ScSnIO₆ (space group P312) was studied in r2SCAN, where its lattice constant a equals 5.360 Å, its lattice constant c equals 5.137 Å, its density equals 5.023 g/cm³, its mean distance to the nearest neighbour equals 1.985 Å, its shortest distance from O to its first shell of neighbours equals 1.893 Å and its longest distance from O to its first shell of neighbours equals 2.111 Å. Within rev-vdW-DF2, Hf₃TiCN₃ (space group Amm2) (remark: doubtful: it includes the strain energy of another functional's geometry) is found to have a formation energy of -1.83 eV per atom. CdGa₂O₄ (space group Fd3̄m) (on the lattice of CdIn2O4) was studied in r2SCAN (remark: without LO-TO splitting), where its highest zone-center phonon equals 555 cm⁻¹. ScAuAg (space group I4mm) (-1% uniaxial strain along [110]) was studied in r2SCAN, where its lowest optical phonon at the zone centre (negative if imaginary) equals 107.8 cm⁻¹. Within r2SCAN, ordered In₀.₈₇₅Al₀.₁₂₅Sb (space group R3m) is found to have a computed band gap of 0.20 eV. Within LDA, Rb₂SrCd₂O₄ (space group C2/m) (on the lattice of Rb2BaCd2O4) is found to have a computed smallest direct gap of 1.235 eV. Within PBEsol, CsLi₂SeCl (space group I4mm) is found to have an elastic constant C33 of 25.02 GPa, an elastic constant C44 of 8.69 GPa, a Poisson's ratio (Hill average) of 0.242, a longitudinal speed of sound in a polycrystal of 3.121 km/s, a transverse speed of sound in a polycrystal of 1.821 km/s and an elastic Debye temperature of 206.1 K. Within SevenNet-0 (machine-learned potential), ordered Ba₀.₅Sr₁.₅Zn (space group P4mm) (+2% uniaxial strain along [001], other dimensions held) is found to have an energy relative to the unstrained cell of 1.457 meV/atom and a uniaxial stress, positive in tension of 0.642 GPa. Within r2SCAN+SOC, Hf3Au2 (space group I4/mmm) is found to have a volume of 19.9 Å³ per atom. Ca₂La₄Sn₂CN (space group I4/mmm) was studied in HSE12s, where its density of states within about 0.4 eV of the Fermi level equals 0.266 states/eV per atom, its shear modulus (Hill average) equals 50.34 GPa, its Young's modulus (Hill average) equals 121.0 GPa, its highest zone-centre vibration of the computed cell equals 414.4 cm⁻¹, its Poisson's ratio (Hill average) equals 0.202 and its longitudinal speed of sound in a polycrystal equals 4.898 km/s. Within PET-OMat-S (machine-learned potential), Nb3VC2N2 (space group Pmm2) is found to have a formation energy of -0.73 eV per atom. Sr₂AlAsO₆ (space group Fm3̄m) was studied in AFQMC, where its cohesive energy equals 5.391 eV/atom.